Computed values

(101)-oriented α-cristobalite SiO2 with a single-silanol surface concentration of 4.9 × 10¹⁴ cm⁻², C atom (in C4H8O; bonded to 2 H and 2 C; one of 2 alike) of reacted butanal (turned into C4H9O2 (with OH from the slab, on Si)), surface coverage 0.61 nm⁻² / r²SCAN ΔSCF on r²SCAN+rVV10 geometries (remark: not checked against measurements; other products may be lower) / core-level C 1s binding-energy shift (relative to C bonded to 2 H and 2 C in gaseous butanal, a mean over 2 such atoms) -0.87 eV / initial-state part of the C 1s shift (relative to C bonded to 2 H and 2 C in gaseous butanal, a mean over 2 such atoms) -0.13 eV / final-state (screening) part of the C 1s shift (relative to C bonded to 2 H and 2 C in gaseous butanal, a mean over 2 such atoms) -0.74 eV
clean Cu2O(111), C atom (bonded to 3 H and O) of intact adsorbed MeOH, surface coverage 0.81 nm⁻² / r²SCAN ΔSCF on r²SCAN+rVV10 geometries (remark: not checked against measurements; another termination may be more stable; the surface is metastable, as it has a lower form; includes a rearrangement of the slab; less sure, as electrons probably drifted into a level that the hole pulls down) / core-level C 1s binding-energy shift (relative to C bonded to 3 H and O in gaseous MeOH) -0.48 eV / final-state (screening) part of the C 1s shift (relative to C bonded to 3 H and O in gaseous MeOH) -1.92 eV
bare 4H-SiC(11-20), C atom (in C4H12NSi; bonded to 3 H and N; one of 2 alike) of reacted SiMe3(NMe2) (split into C4H12NSi (on C and Si) and CH3 (on Si)), coverage 0.93 per nm² / PBEsol ΔSCF on r²SCAN+rVV10 geometries (remark: not checked against measurements; other products may be lower) / core-level C 1s binding-energy shift (relative to C bonded to 3 H and N in gaseous SiMe3(NMe2)) -0.03 eV
clean β-Si3N4(10-10) slab, C atom (bonded to 3 H and C; C-C 1.53 Å) of intact adsorbed ZnEt2, surface coverage 0.76 nm⁻² / HSE06 ΔSCF on r²SCAN+rVV10 geometries (remark: not checked against measurements; at best metastable, as a reacted form is lower) / core-level C 1s binding-energy shift (relative to C bonded to 3 H and C in gaseous ZnEt2) -1.32 eV
bare Ge(100), with buckled dimers (p(2×2)), C atom (bonded to 3 H and N; one of 8 alike) of intact adsorbed Ti(NMe2)4, coverage 0.78 per nm² / HSE06 ΔSCF on r²SCAN+rVV10 geometries (remark: not checked against measurements) / core-level C 1s binding-energy shift (relative to C bonded to 3 H and N in gaseous Ti(NMe2)4, a mean over 8 such atoms) -0.11 eV
clean Mo(110) surface, C atom (in C8H20N2Si; bonded to H, N and C, and to 3 Mo of the surface) of reacted SiH2(NEt2)2 (split into C8H21N2Si (on Mo) and H (on Mo)), surface coverage 0.65 nm⁻² / r²SCAN ΔSCF on r²SCAN+rVV10 geometries (remark: not checked against measurements; other products may be lower) / core-level C 1s binding-energy shift (relative to C bonded to 2 H, N and C in gaseous SiH2(NEt2)2, after adding the adsorbate-free surface's work function) -1.31 eV / initial-state part of the C 1s shift (relative to C bonded to 2 H, N and C in gaseous SiH2(NEt2)2, after adding the adsorbate-free surface's work function) 2.15 eV / final-state (screening) part of the C 1s shift (relative to C bonded to 2 H, N and C in gaseous SiH2(NEt2)2, after adding the adsorbate-free surface's work function) -3.46 eV
bare silicon (111) in the adatom and rest-atom (2×2) reconstruction, C atom (bonded to 2 H, C and S) of intact adsorbed EtSH, surface coverage 0.65 nm⁻² / HSE06 ΔSCF on r²SCAN+rVV10 geometries (remark: not checked against measurements; the real surface's full reconstruction is left out; at best metastable, as a reacted form is lower; less sure, as electrons probably drifted into a level that the hole pulls down) / core-level C 1s binding-energy shift (relative to C bonded to 2 H, C and S in gaseous EtSH) -0.43 eV
distorted cubic TaN(100) without adsorbates, C atom (bonded to 3 H and N; one of 8 alike) of intact adsorbed Hf(NMe2)4, surface coverage 0.65 nm⁻² / RPBE ΔSCF on r²SCAN+rVV10 geometries (remark: not checked against measurements; the thin slab distorts; the surface is metastable, as it has a lower form; the slab is probably too thin, so it may be 0.4 eV off; the hole is probably overscreened in this small cell; a charge-transfer final state, so the main line may lie higher) / core-level C 1s binding-energy shift (relative to C bonded to 3 H and N in gaseous Hf(NMe2)4, a mean over 8 such atoms, after adding the adsorbate-free surface's work function) -0.68 eV
surface-hydroxylated (0001) α-Al2O3 (areal density of bridging OH = 15.3 nm⁻²), C atom (in a molecule with no bond to the surface; bonded to 3 H and Si; one of 3 alike) of intact adsorbed SiMe3(OEt), surface coverage 0.73 nm⁻² / PBEsol ΔSCF on r²SCAN+rVV10 geometries (remark: not checked against measurements) / core-level C 1s binding-energy shift (relative to C bonded to 3 H and Si in gaseous SiMe3(OEt)) -0.82 eV
aminated m-HfO2(001) with 3.8 bridging NH2/nm² and 3.8 bridging OH/nm², C atom (bonded to 3 H and C) of intact adsorbed EtOH, surface coverage 0.95 nm⁻² / HSE06 ΔSCF on r²SCAN+rVV10 geometries (remark: not checked against measurements; the surface is metastable, as it has a lower form) / core-level C 1s binding-energy shift (relative to C bonded to 3 H and C in gaseous EtOH) -0.24 eV
bare monoclinic ZrO2(-111), C atom (in C3H5O2; bonded to 2 H and 2 C) of reacted EtCOOH (split into C3H5O2 (on Zr) and H (on O)), coverage 0.75 per nm² / r²SCAN ΔSCF on r²SCAN+rVV10 geometries (remark: not checked against measurements; other products may be lower) / core-level C 1s binding-energy shift (relative to C bonded to 2 H and 2 C in gaseous EtCOOH) -1.09 eV / initial-state part of the C 1s shift (relative to C bonded to 2 H and 2 C in gaseous EtCOOH) 0.10 eV / final-state (screening) part of the C 1s shift (relative to C bonded to 2 H and 2 C in gaseous EtCOOH) -1.19 eV
clean Ir(111) surface, C atom (in C8H20N2Si; bonded to 2 H, N and C; one of 4 alike) of reacted SiH2(NEt2)2 (split into C8H20N2Si (on Ir) and 2 × H (on Ir)), surface coverage 0.63 nm⁻² / r²SCAN ΔSCF on r²SCAN+rVV10 geometries (remark: not checked against measurements; other products may be lower; a charge-transfer final state, so the main line may lie higher) / core-level C 1s binding-energy shift (relative to C bonded to 2 H, N and C in gaseous SiH2(NEt2)2, after adding the adsorbate-free surface's work function) 0.22 eV / final-state (screening) part of the C 1s shift (relative to C bonded to 2 H, N and C in gaseous SiH2(NEt2)2, after adding the adsorbate-free surface's work function) -1.58 eV
AlN(10-10), with one OH on each top Al and one H on each top N, C atom (bonded to 3 H and Al; one of 2 alike) of intact adsorbed AlMe2Cl, coverage 1.08 per nm² / HSE06 ΔSCF on r²SCAN+rVV10 geometries (remark: not checked against measurements; the surface is metastable, as it has a lower form) / core-level C 1s binding-energy shift (relative to C bonded to 3 H and Al in gaseous AlMe2Cl) -2.06 eV
bare diamond(100), with symmetric dimers (2×1), C atom (bonded to 2 O and C, and to C of the surface) of intact adsorbed acetic acid, coverage 0.99 per nm² / r²SCAN ΔSCF on r²SCAN+rVV10 geometries (remark: not checked against measurements; a lower magnetic state wasn't used; at best metastable, as a reacted form is lower) / core-level C 1s binding-energy shift (relative to C bonded to 2 O and C in gaseous AcOH) -2.24 eV / initial-state part of the C 1s shift (relative to C bonded to 2 O and C in gaseous AcOH) 0.31 eV / final-state (screening) part of the C 1s shift (relative to C bonded to 2 O and C in gaseous AcOH) -2.55 eV
clean W(110) surface, C atom (in C8H21N2Si; bonded to 2 H, N and C; C-N 1.46 Å, C-C 1.52 Å; one of 2 alike) of reacted SiH2(NEt2)2 (split into C8H21N2Si (on W) and H (on W)), surface coverage 0.67 nm⁻² / r²SCAN ΔSCF on r²SCAN+rVV10 geometries (remark: not checked against measurements; other products may be lower; the hole is probably overscreened in this small cell; a charge-transfer final state, so the main line may lie higher) / core-level C 1s binding-energy shift (relative to C bonded to 2 H, N and C in gaseous SiH2(NEt2)2, after adding the adsorbate-free surface's work function) -0.26 eV / final-state (screening) part of the C 1s shift (relative to C bonded to 2 H, N and C in gaseous SiH2(NEt2)2, after adding the adsorbate-free surface's work function) -1.54 eV
hexagonal boron nitride, Si–C complex (Si_B–C_N), at the measured lattice, charge 0, atom: C with 2 B at 1.47 Å and 1 Si at 1.64 Å, part of the defect / PBEsol ΔSCF on r²SCAN geometries (remark: such values missed their lab check) / core-level C 1s binding-energy shift (relative to C on N's site at charge -1) 1.85 eV
Ru(0001), with a quarter layer of O in hcp hollows (2×2), C atom (bonded to 2 H, N and C; C-N 1.46 Å, C-C 1.53 Å; one of 3 alike) of intact adsorbed Hf(NEtMe)4, coverage 0.57 per nm² / PBEsol ΔSCF on r²SCAN+rVV10 geometries (remark: not checked against measurements; the hole is probably overscreened in this small cell; a charge-transfer final state, so the main line may lie higher) / core-level C 1s binding-energy shift (relative to C bonded to 2 H, N and C in gaseous Hf(NEtMe)4, after adding the adsorbate-free surface's work function) 0.53 eV
hydroxylated anatase TiO2(001), with 4.7 terminal OH per nm², C atom (in C4H10AlO; bonded to H, O and 2 C) of the adsorbed product of the step O-H* + AlMe2(OiPr) → O-AlMe(OiPr)* + CH4, coverage 0.78 per nm² / r²SCAN ΔSCF on r²SCAN+rVV10 geometries (remark: not checked against measurements; the real surface's full reconstruction is left out; the product may have lower forms) / core-level C 1s binding-energy shift (relative to C bonded to H, O and 2 C in gaseous AlMe2(OiPr)) -0.24 eV / initial-state part of the C 1s shift (relative to C bonded to H, O and 2 C in gaseous AlMe2(OiPr)) 0.72 eV / final-state (screening) part of the C 1s shift (relative to C bonded to H, O and 2 C in gaseous AlMe2(OiPr)) -0.96 eV